DFT results

When V_Al near the SiO2/Al0.25Ga0.75N interface on the polar faces of Al0.25Ga0.75N (at 3.1 Å into Al0.25Ga0.75N off interface 1, the Al0.25Ga0.75N (0001) metal-polar face bordering SiO2, with bonds to 4 N) is calculated with DFT-r2SCAN (remark: one site in one model; shallow levels aren't counted; the defect moves or rebonds away from this site; includes a wider rearrangement of the stack), the stable charge state q at E_F = E_V (Al0.25Ga0.75N) is 3 e and the thermodynamically stable charge state at E_F = E_CBM in Al0.25Ga0.75N is -3 e.